Relaxed structures from a DFT study of the Cd vacancy at the Cd core of the 30° Shockley partial in CdTe (F-43m)

They can include metastable forms and reference structures, such as a clean host or a free molecule. Learned potentials proposed many of the starting structures, and made any amorphous part.

The defect in the perfect supercell (Cd287Te288, charge -2), relaxed in r2SCAN:
575
Lattice="24.0947 -22.7167 0 24.0947 22.7167 0 0 0 18.5481" pbc="T T T"
Te 24.092 -19.882 -0.001
Cd 26.768 -18.932 -0.001
Te 18.739 -16.098 -0.001
Te 26.774 -16.092 -0.001
Cd 21.416 -15.151 -0.001
Te 13.384 -12.308 -0.001
Te 21.418 -12.308 0
Te 29.455 -12.302 0
Cd 16.061 -11.363 -0.001
Cd 24.099 -11.36 0
Te 16.062 -8.521 -0.001
Te 24.098 -8.519 0.001
Cd 10.703 -7.573 -0.001
Cd 18.741 -7.573 0
Cd 26.784 -7.575 0
Te 10.707 -4.733 -0.001
Te 18.74 -4.733 0
Te 26.778 -4.733 0
Cd 5.343 -3.787 -0.001
Cd 13.383 -3.782 0
Cd 21.42 -3.785 0
Te 29.453 -0.951 0
Te 5.353 -0.946 -0.001
Te 13.384 -0.945 0
Te 21.416 -0.946 0
Cd 8.028 0.007 -0.001
Cd 16.061 0.01 0
Cd 24.096 0.002 0
Te 8.034 2.844 -0.001
Te 16.06 2.844 -0.001
Te 24.09 2.841 -0.001
Te 32.125 2.832 0
Te 40.154 2.829 -0.001
Cd 10.711 3.806 -0.001
Cd 18.735 3.806 -0.001
Cd 26.77 3.787 -0.001
Cd 34.806 3.773 -0.001
Te 10.717 6.636 -0.001
Te 26.765 6.627 -0.001
Te 34.8 6.62 0
Cd 21.401 7.594 -0.001
Cd 29.442 7.57 -0.001
Cd 37.478 7.564 -0.001
Te 29.443 10.412 -0.001
Cd 24.067 11.365 -0.001
Cd 32.119 11.356 -0.001
Cd 16.063 11.537 0.007
Te 32.122 14.197 -0.001
Cd 18.569 15.084 0.006
Cd 26.75 15.142 -0.002
Te 26.766 17.984 -0.002
Cd 38.905 -7.634 2.185
Cd 22.749 -18.939 2.317
Te 22.756 -16.095 2.318
Te 30.793 -16.086 2.318
Cd 17.399 -15.154 2.317
Cd 25.435 -15.145 2.317
Te 17.401 -12.309 2.318
Te 25.437 -12.305 2.319
Te 33.479 -12.291 2.313
Cd 20.079 -11.362 2.318
Cd 28.121 -11.355 2.317
Cd 36.171 -11.317 2.282
Te 12.045 -8.52 2.318
Te 20.079 -8.521 2.319
Te 28.121 -8.516 2.318
Te 36.159 -8.494 2.291
Cd 14.723 -7.573 2.318
Cd 22.761 -7.574 2.319
Cd 30.815 -7.576 2.307
Te 38.801 -4.759 2.288
Te 6.689 -4.732 2.318
Te 14.723 -4.733 2.318
Te 22.758 -4.733 2.319
Te 30.799 -4.733 2.318
Cd 9.364 -3.783 2.318
Cd 17.401 -3.783 2.318
Cd 25.442 -3.789 2.317
Cd 33.501 -3.813 2.286
Cd 41.466 -3.828 2.28
Te 33.466 -0.959 2.317
Te 41.487 -0.966 2.311
Te 1.334 -0.949 2.317
Te 9.369 -0.945 2.318
Te 17.4 -0.945 2.319
Te 25.433 -0.947 2.318
Cd 4.008 0 2.317
Cd 12.045 0.01 2.318
Cd 20.078 0.008 2.318
Cd 28.117 -0.005 2.316
Cd 36.152 -0.029 2.305
Cd 44.154 -0.02 2.311
Te 4.016 2.84 2.318
Te 12.047 2.844 2.318
Te 20.074 2.844 2.317
Te 28.108 2.838 2.318
Te 36.14 2.825 2.317
Te 44.17 2.83 2.317
Cd 6.694 3.795 2.317
Cd 14.723 3.808 2.317
Cd 22.751 3.794 2.318
Cd 30.789 3.779 2.317
Cd 38.816 3.77 2.315
Te 14.719 6.637 2.312
Te 22.747 6.63 2.316
Te 30.783 6.623 2.318
Te 38.816 6.618 2.318
Cd 9.38 7.596 2.313
Cd 17.392 7.606 2.31
Cd 25.422 7.577 2.317
Cd 33.462 7.566 2.318
Te 17.384 10.43 2.3
Te 25.424 10.415 2.315
Te 33.461 10.409 2.318
Cd 20.053 11.375 2.317
Cd 28.097 11.359 2.317
Cd 36.138 11.354 2.318
Te 20.054 14.207 2.298
Te 28.103 14.199 2.317
Cd 22.72 15.141 2.309
Cd 30.777 15.144 2.318
Te 22.743 17.984 2.311
Cd 25.412 18.924 2.315
Te 24.093 -19.881 4.636
Cd 26.769 -18.931 4.636
Te 18.739 -16.098 4.636
Te 26.775 -16.09 4.636
Cd 21.416 -15.151 4.636
Cd 29.456 -15.137 4.635
Te 13.383 -12.309 4.636
Te 21.418 -12.308 4.637
Te 29.457 -12.3 4.637
Cd 16.061 -11.363 4.636
Cd 24.099 -11.36 4.637
Cd 32.146 -11.35 4.629
Te 16.062 -8.521 4.637
Te 24.099 -8.519 4.638
Te 32.138 -8.513 4.636
Cd 10.703 -7.573 4.636
Cd 18.741 -7.573 4.637
Cd 26.785 -7.575 4.636
Cd 34.839 -7.583 4.606
Te 10.707 -4.732 4.636
Te 18.74 -4.733 4.637
Te 26.776 -4.733 4.637
Te 34.805 -4.736 4.635
Te 42.818 -4.737 4.626
Cd 5.343 -3.787 4.636
Cd 13.383 -3.782 4.637
Cd 21.42 -3.784 4.637
Cd 29.464 -3.794 4.633
Cd 37.5 -3.818 4.603
Te 37.477 -0.962 4.635
Te 45.504 -0.954 4.634
Te 5.352 -0.946 4.636
Te 13.384 -0.944 4.637
Te 21.415 -0.945 4.637
Te 29.449 -0.949 4.637
Cd 8.028 0.006 4.636
Cd 16.061 0.011 4.637
Cd 24.096 0.001 4.637
Cd 32.136 -0.013 4.632
Cd 40.154 -0.024 4.627
Te 8.033 2.843 4.636
Te 16.059 2.846 4.636
Te 24.09 2.841 4.637
Te 32.124 2.834 4.637
Te 40.154 2.828 4.636
Cd 10.71 3.802 4.636
Cd 18.736 3.802 4.636
Cd 26.77 3.786 4.636
Cd 34.806 3.772 4.634
Cd 42.829 3.773 4.635
Te 10.711 6.635 4.635
Te 18.731 6.635 4.632
Te 26.765 6.627 4.636
Te 34.8 6.619 4.636
Cd 13.391 7.6 4.633
Cd 21.407 7.583 4.636
Cd 29.443 7.57 4.636
Cd 37.478 7.563 4.636
Te 13.383 10.428 4.628
Te 21.408 10.417 4.634
Te 29.443 10.412 4.636
Cd 16.067 11.379 4.627
Cd 24.079 11.363 4.635
Cd 32.119 11.356 4.636
Te 16.044 14.209 4.62
Te 24.081 14.202 4.63
Te 32.122 14.197 4.636
Cd 18.72 15.132 4.625
Cd 26.753 15.143 4.635
Te 26.764 17.984 4.635
Cd 21.392 18.915 4.631
Cd 24.081 22.708 4.635
Cd 22.75 -18.938 6.955
Te 22.757 -16.094 6.955
Te 30.792 -16.086 6.956
Cd 17.399 -15.153 6.955
Cd 25.435 -15.145 6.955
Te 17.401 -12.309 6.955
Te 25.438 -12.304 6.956
Te 33.471 -12.295 6.957
Cd 20.079 -11.362 6.955
Cd 28.122 -11.356 6.956
Te 12.045 -8.521 6.955
Te 20.08 -8.521 6.955
Te 28.119 -8.516 6.957
Te 36.137 -8.51 6.959
Cd 14.722 -7.573 6.955
Cd 22.761 -7.573 6.956
Cd 30.81 -7.575 6.957
Cd 38.825 -7.577 6.956
Te 6.689 -4.732 6.955
Te 14.723 -4.733 6.955
Te 22.757 -4.733 6.956
Te 30.792 -4.733 6.957
Te 38.808 -4.733 6.956
Cd 9.364 -3.783 6.955
Cd 17.401 -3.782 6.956
Cd 25.441 -3.788 6.956
Cd 33.485 -3.802 6.957
Cd 41.489 -3.81 6.956
Te 33.464 -0.953 6.956
Te 41.489 -0.957 6.955
Te 1.334 -0.948 6.955
Te 9.369 -0.945 6.955
Te 17.399 -0.944 6.956
Te 25.432 -0.947 6.956
Cd 4.008 0 6.955
Cd 12.045 0.01 6.955
Cd 20.078 0.008 6.956
Cd 28.116 -0.004 6.956
Cd 36.15 -0.022 6.955
Cd 44.161 -0.016 6.955
Te 4.016 2.84 6.955
Te 12.046 2.845 6.956
Te 20.073 2.845 6.956
Te 28.107 2.839 6.956
Te 36.139 2.829 6.955
Te 44.17 2.832 6.955
Cd 6.694 3.794 6.955
Cd 14.724 3.804 6.956
Cd 22.752 3.792 6.956
Cd 30.789 3.779 6.956
Cd 38.817 3.77 6.955
Te 14.72 6.636 6.957
Te 22.748 6.629 6.956
Te 30.783 6.623 6.955
Te 38.817 6.618 6.955
Cd 9.379 7.589 6.956
Cd 17.398 7.59 6.956
Cd 25.423 7.576 6.955
Cd 33.462 7.565 6.955
Te 17.393 10.42 6.957
Te 25.426 10.415 6.955
Te 33.461 10.408 6.955
Cd 12.067 11.372 6.957
Cd 20.066 11.366 6.955
Cd 28.1 11.359 6.955
Cd 36.138 11.354 6.955
Te 20.067 14.202 6.954
Te 28.103 14.199 6.954
Cd 22.737 15.141 6.955
Cd 30.777 15.144 6.954
Te 22.745 17.984 6.955
Cd 25.416 18.925 6.955
Te 24.093 -19.88 9.274
Cd 26.769 -18.931 9.274
Te 18.739 -16.097 9.274
Te 26.775 -16.09 9.274
Cd 21.416 -15.15 9.274
Cd 29.456 -15.137 9.276
Te 13.383 -12.309 9.273
Te 21.419 -12.308 9.273
Te 29.458 -12.3 9.275
Cd 16.061 -11.363 9.273
Cd 24.099 -11.36 9.274
Cd 32.146 -11.349 9.285
Te 16.062 -8.521 9.273
Te 24.099 -8.519 9.274
Te 32.14 -8.513 9.278
Cd 10.703 -7.573 9.273
Cd 18.741 -7.573 9.274
Cd 26.785 -7.574 9.277
Cd 34.841 -7.583 9.313
Te 10.707 -4.732 9.273
Te 18.74 -4.733 9.274
Te 26.776 -4.733 9.275
Te 34.806 -4.736 9.279
Te 42.819 -4.737 9.285
Cd 5.343 -3.786 9.274
Cd 13.383 -3.782 9.274
Cd 21.42 -3.784 9.274
Cd 29.465 -3.793 9.28
Cd 37.501 -3.818 9.309
Te 37.477 -0.962 9.276
Te 45.505 -0.953 9.276
Te 5.352 -0.946 9.274
Te 13.384 -0.944 9.274
Te 21.416 -0.945 9.274
Te 29.45 -0.949 9.275
Cd 8.028 0.006 9.274
Cd 16.061 0.011 9.275
Cd 24.096 0.002 9.275
Cd 32.136 -0.014 9.28
Cd 40.154 -0.024 9.283
Te 8.033 2.844 9.274
Te 16.059 2.846 9.276
Te 24.09 2.841 9.275
Te 32.124 2.834 9.275
Te 40.154 2.828 9.274
Cd 10.711 3.803 9.276
Cd 18.736 3.802 9.276
Cd 26.769 3.787 9.275
Cd 34.806 3.772 9.276
Cd 42.829 3.773 9.275
Te 10.711 6.636 9.277
Te 18.73 6.635 9.28
Te 26.765 6.627 9.275
Te 34.8 6.619 9.274
Cd 13.392 7.601 9.281
Cd 21.406 7.582 9.276
Cd 29.443 7.571 9.274
Cd 37.478 7.563 9.274
Te 13.384 10.428 9.287
Te 21.409 10.416 9.276
Te 29.443 10.412 9.274
Cd 16.068 11.38 9.287
Cd 24.079 11.363 9.275
Cd 32.119 11.356 9.273
Te 16.045 14.211 9.293
Te 24.083 14.202 9.278
Te 32.121 14.197 9.273
Cd 18.722 15.132 9.284
Cd 26.754 15.143 9.274
Te 26.765 17.984 9.274
Cd 21.393 18.915 9.279
Cd 24.081 22.708 9.275
Cd 22.749 -18.939 11.593
Te 22.757 -16.095 11.592
Te 30.794 -16.085 11.594
Cd 17.399 -15.154 11.593
Cd 25.435 -15.145 11.593
Te 17.401 -12.309 11.592
Te 25.437 -12.304 11.592
Te 33.48 -12.29 11.601
Cd 20.079 -11.362 11.592
Cd 28.122 -11.355 11.595
Cd 36.171 -11.317 11.633
Te 12.045 -8.52 11.592
Te 20.079 -8.521 11.592
Te 28.123 -8.516 11.594
Te 36.162 -8.494 11.627
Cd 14.722 -7.573 11.592
Cd 22.761 -7.573 11.592
Cd 30.817 -7.575 11.608
Te 38.802 -4.759 11.623
Te 6.689 -4.732 11.592
Te 14.723 -4.733 11.592
Te 22.758 -4.733 11.593
Te 30.799 -4.732 11.595
Cd 9.364 -3.783 11.592
Cd 17.401 -3.783 11.592
Cd 25.442 -3.788 11.595
Cd 33.502 -3.814 11.628
Cd 41.468 -3.828 11.631
Te 33.466 -0.96 11.595
Te 41.487 -0.965 11.598
Te 1.335 -0.948 11.593
Te 9.369 -0.944 11.592
Te 17.4 -0.945 11.593
Te 25.433 -0.947 11.594
Cd 4.008 0 11.592
Cd 12.046 0.01 11.593
Cd 20.078 0.008 11.593
Cd 28.117 -0.005 11.596
Cd 36.152 -0.029 11.606
Cd 44.154 -0.019 11.598
Te 4.017 2.841 11.592
Te 12.047 2.845 11.594
Te 20.074 2.844 11.595
Te 28.108 2.838 11.593
Te 36.14 2.825 11.593
Te 44.17 2.83 11.593
Cd 6.694 3.796 11.594
Cd 14.723 3.809 11.596
Cd 22.751 3.795 11.594
Cd 30.789 3.779 11.594
Cd 38.816 3.771 11.594
Te 14.719 6.639 11.601
Te 22.747 6.631 11.596
Te 30.783 6.623 11.593
Te 38.816 6.619 11.592
Cd 9.38 7.597 11.6
Cd 17.392 7.607 11.602
Cd 25.422 7.578 11.593
Cd 33.462 7.566 11.592
Te 17.384 10.431 11.614
Te 25.424 10.416 11.595
Te 33.461 10.409 11.592
Cd 20.054 11.375 11.594
Cd 28.097 11.359 11.593
Cd 36.138 11.354 11.592
Te 20.055 14.206 11.61
Te 28.103 14.199 11.593
Cd 22.721 15.141 11.599
Cd 30.777 15.144 11.592
Te 22.744 17.984 11.599
Cd 25.412 18.924 11.594
Cd 38.908 -7.634 11.729
Te 24.093 -19.881 13.911
Cd 26.768 -18.931 13.911
Te 18.739 -16.097 13.911
Te 26.775 -16.091 13.911
Cd 21.416 -15.15 13.911
Cd 29.456 -15.136 13.913
Te 13.384 -12.308 13.91
Te 21.418 -12.308 13.91
Te 29.457 -12.301 13.912
Cd 16.061 -11.363 13.91
Cd 24.099 -11.36 13.911
Cd 32.144 -11.341 13.926
Te 16.062 -8.521 13.91
Te 24.098 -8.519 13.911
Te 32.156 -8.509 13.917
Cd 10.703 -7.573 13.91
Cd 18.741 -7.573 13.911
Cd 26.784 -7.574 13.912
Te 34.838 -4.758 13.916
Te 42.809 -4.757 13.939
Te 10.707 -4.733 13.91
Te 18.74 -4.733 13.911
Te 26.778 -4.733 13.912
Cd 5.343 -3.786 13.91
Cd 13.383 -3.782 13.911
Cd 21.42 -3.785 13.911
Cd 29.47 -3.798 13.919
Te 29.453 -0.951 13.912
Te 37.48 -0.978 13.915
Te 45.506 -0.959 13.912
Te 5.353 -0.945 13.911
Te 13.384 -0.945 13.911
Te 21.416 -0.946 13.911
Cd 8.028 0.008 13.911
Cd 16.062 0.011 13.911
Cd 24.097 0.002 13.912
Cd 32.142 -0.017 13.918
Cd 40.147 -0.025 13.923
Cd 48.173 -0.01 13.911
Te 8.035 2.845 13.911
Te 16.06 2.845 13.912
Te 24.09 2.841 13.912
Te 32.125 2.832 13.911
Te 40.155 2.829 13.911
Cd 10.712 3.808 13.912
Cd 18.735 3.806 13.913
Cd 26.77 3.787 13.912
Cd 34.806 3.773 13.911
Cd 42.829 3.772 13.912
Te 10.718 6.638 13.913
Te 18.73 6.636 13.918
Te 26.765 6.627 13.912
Te 34.8 6.62 13.91
Cd 13.392 7.637 13.92
Cd 21.401 7.595 13.913
Cd 29.442 7.571 13.911
Cd 37.478 7.564 13.911
Te 13.402 10.448 13.941
Te 21.398 10.425 13.919
Te 29.443 10.412 13.911
Cd 24.067 11.365 13.912
Cd 32.119 11.356 13.911
Cd 16.064 11.541 13.908
Te 24.08 14.203 13.916
Te 32.122 14.197 13.91
Cd 18.576 15.085 13.904
Cd 26.749 15.143 13.912
Te 26.766 17.985 13.911
Cd 21.362 18.905 13.917
Cd 34.888 -7.633 14.056
Cd 37.564 -3.845 14.051
Te 15.927 14.301 14.149
Cd 22.746 -18.941 16.229
Te 22.756 -16.096 16.229
Te 30.798 -16.084 16.23
Cd 17.399 -15.153 16.229
Cd 25.434 -15.146 16.229
Te 17.401 -12.309 16.229
Te 25.436 -12.306 16.229
Te 33.491 -12.287 16.231
Cd 20.08 -11.362 16.229
Cd 28.12 -11.356 16.23
Cd 36.14 -11.177 16.232
Te 12.045 -8.521 16.229
Te 20.08 -8.52 16.229
Te 28.116 -8.517 16.23
Te 36.412 -8.418 16.237
Cd 14.723 -7.573 16.229
Cd 22.762 -7.574 16.23
Cd 30.813 -7.583 16.23
Te 38.815 -5.023 16.229
Te 6.69 -4.732 16.229
Te 14.723 -4.733 16.229
Te 22.758 -4.733 16.23
Te 30.806 -4.737 16.231
Cd 9.364 -3.783 16.229
Cd 17.401 -3.783 16.229
Cd 25.442 -3.789 16.23
Cd 33.519 -3.825 16.231
Cd 41.327 -3.846 16.23
Te 33.472 -0.964 16.23
Te 41.487 -0.978 16.229
Te 1.335 -0.949 16.229
Te 9.369 -0.945 16.229
Te 17.4 -0.945 16.23
Te 25.434 -0.947 16.23
Cd 4.007 0 16.229
Cd 12.045 0.01 16.229
Cd 20.078 0.008 16.23
Cd 28.119 -0.006 16.23
Cd 36.159 -0.024 16.23
Cd 44.149 -0.027 16.229
Te 4.018 2.841 16.229
Te 12.048 2.844 16.23
Te 20.074 2.843 16.23
Te 28.108 2.837 16.23
Te 36.14 2.83 16.229
Te 44.169 2.826 16.229
Cd 6.695 3.798 16.229
Cd 14.723 3.812 16.23
Cd 22.75 3.797 16.23
Cd 30.79 3.779 16.23
Cd 38.817 3.772 16.229
Te 14.722 6.638 16.231
Te 22.746 6.632 16.23
Te 30.784 6.623 16.229
Te 38.817 6.62 16.229
Cd 9.385 7.604 16.23
Cd 17.389 7.633 16.23
Cd 25.42 7.579 16.23
Cd 33.462 7.565 16.229
Te 17.364 10.445 16.23
Te 25.422 10.416 16.229
Te 33.461 10.409 16.229
Cd 20.022 11.398 16.23
Cd 28.095 11.359 16.229
Cd 36.138 11.354 16.229
Te 20.036 14.222 16.23
Te 28.103 14.199 16.229
Cd 22.695 15.135 16.23
Cd 30.777 15.144 16.229
Te 22.744 17.981 16.229
Cd 25.409 18.923 16.229
Te 15.921 14.296 18.313
Cd 34.88 -7.633 18.412
Cd 37.565 -3.847 18.408
Cd 29.455 -15.138 18.546
Cd 32.142 -11.343 18.537
Te 32.151 -8.511 18.546
Te 34.837 -4.758 18.546
Te 42.808 -4.758 18.521
Cd 29.47 -3.798 18.542
Te 37.48 -0.979 18.544
Te 45.505 -0.96 18.546
Cd 32.142 -0.017 18.542
Cd 40.146 -0.026 18.535
Cd 48.172 -0.011 18.546
Cd 42.828 3.772 18.545
Te 18.73 6.636 18.542
Cd 13.391 7.633 18.542
Te 13.4 10.445 18.522
Te 21.398 10.424 18.541
Te 24.081 14.202 18.542
Cd 21.361 18.904 18.54
